Formula	Space group	Theory	ΔEf [eV atom⁻¹]
wurtzite-derived Mg2N3P	-	r2SCAN	-1.1
Ba2PCl	R-3m	r2SCAN+rVV10	-2.0
InScSe2	R-3m, #166	r2SCAN+rVV10	-1.4